DFT results

crystal	space group	case	theory	result
Hf4Co7Ge6	Im-3m	-	HSE12s	electronic DOS in a window of about ±0.4 eV centered on the Fermi energy 0.513 states/eV per atom
SnAl4Au3Y2	P-4m2	neutral Al(Y) defect, 40 atoms per supercell	r2SCAN+SOC	electronic DOS in a window of about ±0.4 eV centered on the Fermi energy 0.288 states/eV per atom
Pd3PtCa2Si4	P-4m2	neutral Ca(Pd) defect (4-fold site), 40 atoms per supercell	SCAN+rVV10	electronic DOS in a window of about ±0.4 eV centered on the Fermi energy 0.401 states/eV per atom
WNb5C3	P3m1	neutral C(i) defect, 36 atoms per supercell	DFT (r2SCAN)	electronic DOS in a window of about ±0.4 eV centered on the Fermi energy 0.344 states/eV per atom
Y3SeS2	P-3m1	-	r2SCAN+SOC	electronic DOS in a window of about ±0.4 eV centered on the Fermi energy 0.468 states/eV per atom
MoMnIn2O6	R3	-	OFR2	electronic DOS in a window of about ±0.4 eV centered on the Fermi energy 0.292 states/eV per atom; spin polarisation in the vicinity of the Fermi level 96.46 %; maximum atom-resolved spin moment 4.313 μ_B
PtNbHfS6	P3m1	neutral Pt(S) defect (site 6 of 6), 36 atoms per supercell	HSE06+D3(BJ)	electronic DOS in a window of about ±0.4 eV centered on the Fermi energy 0.219 states/eV per atom
MnAsS4	-	Si(As) defect in a sheet, 1 of 6 replaced	DFT (PBEsol)	electronic DOS in a window of about ±0.4 eV centered on the Fermi energy 0.248 states/eV per atom; spin polarisation in the vicinity of the Fermi level -54.75 %; cell spin magnetic moment 13.01 μ_B; maximum atom-resolved spin moment 2.326 μ_B